CaRhH3 (P63/mmc) by r2SCAN => cell volume per atom 10 Å³/atom
CdSeO$_{4}$ (cadmium selenate) (No. 31) by r2SCAN+rVV10 => cell volume per atom 13 Å³/atom
Mo2AsTeSe3 (P-3m1) by r2SCAN+D4 => cell volume per atom 23 Å³/atom
Pb$_{2}$STe (No. 166) by r2SCAN+rVV10 => cell volume per atom 30 Å³/atom
AcGaO$_{3}$ (No. 167) by r2SCAN => cell volume per atom 12 Å³/atom
CsNi$_{2}$Sb$_{2}$ (No. 12) by r2SCAN => cell volume per atom 27 Å³/atom
RbIrPbH6 (F-43m) by PBEsol => cell volume per atom 13 Å³/atom
Cd$_{2}$Ni$_{3}$S$_{2}$ (No. 166) by PBEsol => cell volume per atom 16 Å³/atom
AcAu$_{2}$ (No. 191) by r2SCAN => cell volume per atom 26 Å³/atom
BrO$_{3}$Rb$_{3}$Sn$_{2}$ (No. 164) by r2SCAN+rVV10 => cell volume per atom 26 Å³/atom
GeSrZn (No. 194) by r2SCAN => cell volume per atom 24 Å³/atom
P$_{4}$Ru$_{6}$Sc (No. 187) by r2SCAN => cell volume per atom 14 Å³/atom